Q: What does MACE-MPA-0 (machine-learned potential) give for Sn3Cu12Sb (Pmm2)?
A: The arithmetic mean of the Voigt and Reuss shear moduli is 30.78 GPa, the Young's modulus E in the Hill approximation is 84.03 GPa, the Voigt-Reuss-Hill Poisson ratio ν_VRH is 0.365, the polycrystalline longitudinal elastic wave velocity vl is 4.045 km/s, the transverse wave speed cT in a polycrystalline solid is 1.864 km/s and the ΘD (elastic) is 256.2 K.